HfZrO4 [Pc], Al on Hf's site next to Ti on Hf's site, polar orthorhombic phase, Hf and Zr in alternate (001) planes, charge 0, spin 1/2, about C1 symmetry, nucleus: Zr with 7 O at 2.05 to 2.34 Å, 3.57 Å from the atom with the most spin; DD-PBE0 on HSE06 geometries (remark: a lower, rearranged state exists; the isotropic part lacks core polarization); axial ⁹¹Zr hyperfine coupling b (A∥ = a + 2b): -0.40 MHz